| compound | symmetry | case | method | result |
|---|---|---|---|---|
| SrPd5Ge2 | Immm | +3.6% biaxial strain in the (001) plane | WC | density of states within about 0.2 eV of the Fermi level 0.442 states/eV per atom |
| A15 Ta₃Sn | - | +3% uniaxial deformation along [111] | GGA-PBEsol | density of states within about 0.2 eV of the Fermi level 1.039 states/eV per atom; energy relative to the unstrained cell 3.050 meV/atom; uniaxial stress, positive in tension 1.963 GPa |
| Ir2 Pt3 | R3̄m | - | SCAN | density of states within about 0.2 eV of the Fermi level 1.185 states/eV per atom |
| Pb2 Sn1 Te4 Zn1 | P4/mmm | P = 1.5 GPa | HSE06 | density of states within about 0.2 eV of the Fermi level 0.090 states/eV per atom |